amorphous InGaZnO4, Zn atom (bonded to 4 O; 3.48 Å from the defect) at an O vacancy holding one H (charge +1; as H on metal; the missing O was bonded to 3 In; nearest metals In at 2.0 Å, In at 2.1 Å, In at 2.3 Å, Zn at 3.1 Å and In at 3.1 Å) by HSE06 on r2SCAN geometries (remark: such values missed their lab check; a learned potential made the glass) => ⁶⁷Zn NQCC (C_Q) 23.6 MHz